Crystal	Case	Method	Remark	Log10 of the zero-point-corrected reverse rate per second (at 125 °C)	Log10 of the zero-point-corrected reverse rate per second (at 400 °C)
a Si dangling bond (backed by one Ge, one O and one Si) near the interface of SiO2 on Si0.5Ge0.5(001) strained to Si	0.7 Å into the Si0.5Ge0.5 from interface 2, total charge 0, reaction: Si-H + H′2 → Si-H′ + HH′	HSE06 + transition-state theory with a kT/h prefactor	one path at one site in one model; the products have a lower arrangement; this method missed its lab check	-5.0	2.5